crystal  symmetry  case  functional  calculated band gap [eV]
NaHgAsS3  Cc  -  PBE0@PBE  3.1
MnVBe  Ama2  (001)-plane biaxial strain: +1.5%  DFT-LDA  0.0
Fe2PtNi9  P4/mmm  -  vdW-DF-C09  0.0
ordered MgS₀.₈Te₀.₂  I4̄m2  -  vdW-DF-cx  1.8